First-principles data

AuLa₅Te₄ [C2/m, #12] by r²SCAN+rVV10 => formation energy -1.6 eV/atom
AlRh₂Nd₂ [C2/c, #15] by DFT (r2SCAN) => formation energy -0.8 eV/atom
WSi₂P₄ [R3m, #160] by DFT (r2SCAN) => formation energy -0.3 eV/atom
SnSr₃Se₄ [Cmmm, #65] by r²SCAN+rVV10 => formation energy -1.9 eV/atom
WCs₃AsSe₃ [Pnma, #62] by DFT (r2SCAN) => formation energy -1.0 eV/atom
CaMn(PO4)2 [C2/m] by r²SCAN+U => formation energy -2.6 eV/atom
Rh₂Li₃NaO₆ [C2/m, #12] by DFT (r2SCAN) => formation energy -1.5 eV/atom
Ga₂Ni₂Si [P3m1, #156] by revTPSS => formation energy -0.4 eV/atom
VTi₄C₅ [I4/m, #87] by DFT (r2SCAN) => formation energy -0.9 eV/atom
Ti₉ScCuO₂₀ [C2/m, #12] by DFT (r2SCAN) => formation energy -3.2 eV/atom
CaCs₂At₂I₂ [I4/mmm, #139] by r²SCAN+rVV10 => formation energy -1.7 eV/atom
BePt₃Pd₃Sb₂ [P6̄2m, #189] by DFT (LDA) => formation energy -0.4 eV/atom
CuH₂S₂O₈ [P2₁/c, #14] by r²SCAN+U+rVV10 => formation energy -1.3 eV/atom
Ba₁₂Sr₄Ca₇Mo₈O₄₈B [Cm, #8] by hybrid DFT (HSE06) => formation energy -2.7 eV/atom
LaSbN₂ [Cc, #9] by DFT (r2SCAN) => formation energy -0.7 eV/atom
Cr₄YC₄ [I4/m, #87] by DFT (r2SCAN) => formation energy -0.2 eV/atom
HgNH₂Cl [Pmma, #51] by vdW-DF3-opt2 => formation energy -0.4 eV/atom
CuAg₂AsO₄ [P1, #1] by DFT (r2SCAN) => formation energy -0.8 eV/atom
Mg6Cu16Si7 [Fm-3m] by DFT-PBEsol => formation energy -0.2 eV/atom
AuLa₃N [Pnma, #62] by DFT (r2SCAN) => formation energy -1.0 eV/atom
AuPtSe₄ [P2/m, #10] by r²SCAN+D4 => formation energy -0.2 eV/atom
CuLiO₂ [P2₁/c, #14] by DFT (r2SCAN) => formation energy -1.3 eV/atom
TiGe3O8 [C2/m] by DFT (r2SCAN) => formation energy -2.2 eV/atom
HfRh4Zn2 [Cmmm] by DFT (r2SCAN) => formation energy -0.6 eV/atom
Zn3Ga10As4Te12 [P-43n] by r²SCAN+rVV10 => formation energy -0.4 eV/atom
Ba₄Mn₃PoP₈O₃₂ [C2/m, #12] by r²SCAN+U => formation energy -2.6 eV/atom
OsV₄ [I4/m, #87] by DFT (r2SCAN) => formation energy -0.3 eV/atom
Sc₂NCl [P6₃/mmc, #194] by DFT (r2SCAN) => formation energy -1.9 eV/atom
MgHfB₂O₆ [R3̄, #148] by r²SCANh => formation energy -3.1 eV/atom
CuZn19SnGe19N40 [P1] by DFT (r2SCAN) => formation energy -0.3 eV/atom
IrW [Pmma, #51] by DFT (r2SCAN) => formation energy -0.2 eV/atom
Ga₃Pt₈Y₃ [Pm3̄m, #221] by DFT (r2SCAN) => formation energy -0.8 eV/atom